Computed values

- β-Si<sub>3</sub>N<sub>4</sub>(0001) with 6.0 NH<sub>2</sub>/nm² and 6.0 NH/nm², band of the rock of NH2 bonded to Si (the 2nd highest in wavenumber of 3 such; one mode per cell) at the reacting site after the step N-H* + Hf(NEtMe)4 → N-Hf(NEtMe)3* + HNEtMe, in-plane cell area of 1.5 nm²: r²SCAN+rVV10 (remark: such values missed their lab check in r2SCAN+rVV10; the product may have lower forms) harmonic vibrational frequency upon H-to-D isotopic substitution 734 cm-1
- I-substituted ZnTe (F-43m, Te-site dopant fraction 6.25%, dopant concentration 1.1×10²¹ cm⁻³), regular array of uncharged dopant atoms, r2SCAN+rVV10-optimized cell of the undoped host, spin-orbit effects omitted: TASK on r²SCAN geometries (remark: not checked against measurements) scattering potential of the dopant for conduction electrons (product of cell volume and r.m.s. matrix element, wave vector change 1.03 Å⁻¹, 0.39 eV from the band edge) 25 eV Å³
- wurtzite-type AlN containing Zr at 6.25% of cation sites and charge-balancing cation vacancies at 2.08% of cation sites, (0001) film, 0% biaxial strain, Al<sub>44</sub>Zr<sub>3</sub>N<sub>48</sub> SQS cell, homogeneous polarization switching via the h-BN-like structure: r²SCAN+rVV10 saddle-point volume per cation site 19.05 Å^3, transition-state c/a ratio 1.409, calculated energy band gap (at the transition state) 2.8 eV
- amorphous SiO<sub>2</sub> bearing 1.4 free OH groups per nm², reaction Si(Me2amd)2* + H(Me2amd)(g) → Si(Me2amd)3* + H* (on O) (Me2amd = N,N'-dimethylacetamidinate) at a top Si atom (originally bonded to 4 O), surface area of 1.45 nm² per cell: HSE06-D3(BJ)//r²SCAN+rVV10 (remark: not checked against measurements; a state may be metastable; another Si also takes a fifth neighbour, which the equation doesn't show; one patch of a glass that a learned potential made; the site is in a strained three-membered ring; the surface is metastable, as it has a lower form) reaction energy of the ligand's uptake 0.27 eV
- the reaction HCOOH* → HCO* + OH* on Mo(110) precovered with 5.3 I per nm², 1.12 nm² cell: r²SCAN+rVV10//rev-vdW-DF2 (remark: not checked against measurements; the layer rearranges into a higher form than its reference, and a lower one may exist) reaction energy with each species adsorbed separately -1.35 eV
- alpha-Al<sub>2</sub>O<sub>3</sub> [R-3c], carbon–carbon complex (C<sub>O</sub>–C<sub>O</sub>), charge -1, spin 1/2, about C1 symmetry, nucleus: Al with 5 O at 1.85 to 2.05 Å and 1 C at 1.94 Å, 1.94 Å from the atom with the most spin: PBEsol on HSE06 geometries ²⁷Al C<sub>Q</sub> -13.5 MHz, spin-up minus spin-down electron count in the atom's Voronoi cell 0.009 electrons
- polar orthorhombic (Pca21) ZrO2 with S on 3.12% of the anion sites, stress-free, Zr32O62S2 cell: HSE06 on r²SCAN+rVV10 geometries (remark: not checked against measurements) calculated energy band gap (counting any defect levels) 3.7 eV
- macedonite (PbTiO<sub>3</sub>), barium replacing lead (Ba<sub>Pb</sub>), chemical potentials referenced to the elemental phases: HSE06 (remark: not checked against measurements) defect formation energy at mid-gap -4.24 eV, lowest-formation-energy charge state at midgap 0.00 e, formation energy in the 0 charge state with the Fermi level at the valence band maximum -4.24 eV
- Al<sub>2</sub>SbAs [P-4m2], hafnium replacing aluminum (Hf<sub>Al</sub>), ordered alloy: DD-RSH-CAM (remark: spin-orbit coupling matters here, and is left out; less sure for a partly filled d or f shell; this method missed its lab check) (+/0) charge transition level above the VBM 1.18 eV, (+/0) charge transition level below the CBM 0.25 eV
- amorphous phase of In-Ga-Zn-O with 2:1:3 cation stoichiometry, Zn atom (bonded to 4 O; 3.25 Å from the defect) at interstitial H (charge -1; as a hydroxyl; nearest metals Zn at 2.4 Å, Ga at 2.4 Å, Zn at 2.4 Å, Zn at 2.7 Å and Ga at 3.1 Å): LAK on r²SCAN geometries (remark: such values missed their lab check; a learned potential made the glass; it may ionize in a larger cell; metals trap two of the electrons, and in HSE06 such forms are almost never as stable as charge +1) ⁶⁷Zn NMR quadrupolar coupling parameter C_Q 25.5 MHz
- a free-standing (010) film of 6 cation layers cut from polar orthorhombic (Pca21) ZrO2, polar axis c, 2×1 cell, bare, doped with 2 N for O and 1 O vacancy per 54 Å² cell, dopants in the middle layers: r²SCAN+rVV10 (remark: not checked against measurements; includes a rearrangement of a face) dissolution energy of N from NH<sub>3</sub> with formation of H<sub>2</sub>O 2.704 eV per N, doping-induced change in vacuum-level offset (absolute value) 0.01 eV
- beta-Ga<sub>2</sub>O<sub>3</sub> (010) (clean surface), F atom (bonded to Ga of the surface) of reacted MoF6 (split into F4Mo (on Ga and O) and 2 × F (on Ga)), areal coverage of 0.73 per square nanometer: r²SCAN on r²SCAN+rVV10 geometries (remark: the surface is metastable, as it has a lower form; other products may be lower) Bader atomic charge q(F) in the electronic ground state -0.74 e, net Bader charge of the core-ionized fluorine atom, core-hole charge included 0.02 e, gain in QTAIM electron population of the adsorbate due to the core hole (exaggerates the charge transfer) 0.22
- amorphous In-Ga-O with In:Ga = 2:1, O atom (bonded to 2 In and 1 Ga; 3.38 Å from the defect) at interstitial H (charge +1; as a hydroxyl; nearest metals Ga at 2.4 Å, In at 2.6 Å, Ga at 2.8 Å, Ga at 2.9 Å and In at 3.0 Å): LAK on r²SCAN geometries (remark: such values missed their lab check; a learned potential made the glass) electric quadrupole coupling constant C_Q of the O-17 nucleus 4.13 MHz
- MoN [Pnma], gold replacing molybdenum (Au<sub>Mo</sub>): r2SCAN (remark: not checked against measurements; the perfect host can distort, which makes this less sure) dissolution energy of Au with elemental bulk Au and Mo as reference states 4.97 eV
- diamond cubic Si [Fd-3m], tin–nickel complex (Sn<sub>Si</sub>–Ni<sub>i</sub>), charge +1, spin 1/2, about Cs symmetry, nucleus: Si with 4 Si at 2.34 to 2.37 Å, 4.46 Å from the atom with the most spin, mean of 2 alike: r²SCAN on HSE06 geometries (remark: sensitive to the k-mesh; the isotropic part lacks core polarization) Si-29 contact hyperfine constant -4.98 MHz, axial spin-dipolar term b of the ²⁹Si A-tensor (A∥ = a<sub>iso</sub> + 2b) -2.53 MHz
- P42/nmc tetragonal Hf<sub>0.5</sub>Zr<sub>0.5</sub>O<sub>2</sub> containing 3.12% barium and 6.25% tantalum on the metal sites, σ = 0, single SQS configuration, Zr<sub>15</sub>Hf<sub>14</sub>Ta<sub>2</sub>BaO<sub>64</sub>: r²SCAN+rVV10 (remark: the tetragonal cell is distorted, and is tetragonal only on average) mean net Bader charge of Ta 3.00 e, mean net Bader charge of Hf 2.73 e, mean net Bader charge of Zr 2.69 e, mean net Bader charge of Ba 1.54 e, mean net Bader charge of O -1.35 e
- a bilayer of H-MoSeTe (Se-Mo-Te from the bottom) on H-MoSeTe (Te-Mo-Se from the bottom) in AbA BcB stacking, sites lettered from the bottom, anions in capitals: HSE06-D3(BJ) on r²SCAN+rVV10 geometries (remark: not checked against measurements) electrostatic potential step Δφ across the slab (vacuum above minus below) -65.6 mV
- outward diffusion of C at the Si/Ti-terminated TiSi(210) surface, axes b < c < a, 1.0 C atoms/nm², from its most stable site up to 2.15 Å deep to that on the surface: r²SCAN+rVV10 + harmonic transition-state theory on rescaled rev-vdW-DF2 geometries and vibrations (remark: not checked against measurements; a host atom moved far off its site) log₁₀ rate constant (s⁻¹) at 200 °C 3.1, log₁₀ rate constant (s⁻¹) at 300 °C 4.8, log₁₀ rate constant (s⁻¹) at 400 °C 6.0
- Re impurity at the Σ5 (210)[001] symmetric tilt grain boundary in face-centered cubic Cu, substitutional at the most open Cu site, one solute per 0.86 nm²: r2SCAN (remark: this method missed its lab check) segregation energy ΔE<sub>seg</sub> from a bulk Cu substitutional site (negative if bound) -0.15 eV
- O vacancy near the interface of amorphous SiO<sub>2</sub> on single-layer MoS<sub>2</sub>, 3.2 Å into the amorphous SiO2 from interface 1, total charge 0, reaction: Si-Si + H2 → Si-H + H-Si: r²SCAN+rVV10 (remark: one path at one site in one model; may include a change elsewhere in the stack; only H's modes are counted; not checked against measurements) ZPE correction to the forward barrier (H) 0.066 eV, ZPE correction to the forward barrier (D) 0.046 eV, ZPE correction to the reverse activation energy (H) -0.096 eV, zero-point vibrational energy correction to the reverse activation barrier, deuterium isotope -0.068 eV, change in reaction energy due to zero-point energy, for hydrogen 0.162 eV, difference in zero-point energy between products and reactants, with deuterium 0.115 eV
- a-InGaZnO<sub>4</sub> (6.9 OH/nm²), those unreacted O-H bonds that were held in place (3 per cell) around the step O-H* + MoO2Cl2 → O-MoO2Cl* + HCl, in-plane cell area of 1.2 nm²: finite-field PBEsol (remark: not checked against measurements; one small patch, and a learned potential made the glass; each bond is taken as a local mode) summed IR stretch intensity (before the step, E ⊥ surface) 51 km/mol
- amorphous Ga-Zn-O with Ga:Zn = 2:1, Ga atom (bonded to 4 O; 3.34 Å from the defect) at interstitial H (charge -1; as a hydroxyl; nearest metals Ga at 2.5 Å, Ga at 2.7 Å, Ga at 3.1 Å, Ga at 3.3 Å and Ga at 3.3 Å): LAK on r²SCAN geometries (remark: such values missed their lab check; a learned potential made the glass; metals trap two of the electrons; includes a lasting rearrangement of the glass) C_Q (e²qQ/h) of ⁷¹Ga 14.1 MHz
- RuAl [Pm-3m], interstitial C-C pair, CsCl prototype, 108-site cell, d = 5.24 Å, non-overlapping host neighbour shells, neighbours of each C: 2 Al + 4 Ru: r2SCAN (remark: not checked against measurements) binding energy (positive for attraction) -0.052 eV
- bare Al(111), surface Al atom (bonded to 7 Al, and to N and O of the adsorbate; 0.3 Å above the adsorbate-free surface's top heavy atom) beside reacted NO (split into N (on Al) and O (on Al)), coverage 0.91 per nm²: r²SCAN on r²SCAN+rVV10 geometries (remark: other products may be lower) Bader atomic charge q(Al) in the electronic ground state 1.54 e, net Bader charge of the core-ionized aluminum atom, core-hole charge included 0.83 e